DFT results

HNMe2 adsorbed on Si0.5Ge0.5(100)-(2×1), with one H on each dimer atom, non-dissociative adsorption, θ = 0.82 nm⁻²
functional: HSE06-D3//r²SCAN+rVV10
remark: not checked against measurements; one random arrangement of the alloy
E<sub>slab</sub>+ads − E<sub>slab</sub> − E<sub>ads</sub>,free: -0.36 eV

Ni(dmap)2 adsorbed on Si-terminated NiSi2(111), dmap: 1-dimethylamino-2-propoxide
functional: rev-vdW-DF2
remark: this method missed its lab check
chemisorption or physisorption energy (negative if bound): -1.50 eV
ΔE<sub>f</sub> (vs. Ni(s), CH<sub>4</sub>(g), H<sub>2</sub>O(g), NH<sub>3</sub>(g), H<sub>2</sub>(g)): 8.31 eV

atomic Cl adsorbed on amorphous Si3N4 with 4.3 NH2 and 4.3 NH per nm², adsorbate density 0.86 nm^-2
functional: r²SCAN+rVV10
remark: not checked against measurements; one small patch, and a learned potential made the glass; the surface is metastable, as it has a lower form; a bond of the surface opens
E<sub>slab</sub>+ads − E<sub>slab</sub> − E<sub>ads</sub>,free: -2.45 eV
adsorption energy with respect to 1/2 Cl<sub>2</sub>(g): -1.14 eV

NO on free-standing single-layer h-BN, non-dissociative adsorption, θ = 0.74 nm⁻²
functional: rev-vdW-DF2//r²SCAN+rVV10
remark: not checked against measurements
E<sub>slab</sub>+ads − E<sub>slab</sub> − E<sub>ads</sub>,free: -0.14 eV